Calculated properties

Formula & Case & Method & Zirconium–chlorine distance for the bond that the reaction cleaves [angstrom] & MBO(Zr–Cl) for the bond broken during the reaction & Indium–carbon distance for the bond that the reaction cleaves [angstrom] & MBO(In–C) for the bond broken during the reaction & Zr–C separation for the bond created by the reaction [angstrom] & Zr-C MBO (bond formed on reaction) \\
\hline
product adduct in the gas-phase ligand-exchange reaction of ZrCl4 with In(CH3)3 to give Zr(CH3)Cl3 and In(CH3)2Cl & singlet & ωB97X-D3(BJ) & 2.57 & 0.59 & 4.40 & 0.00 & 2.17 & 1.16 \\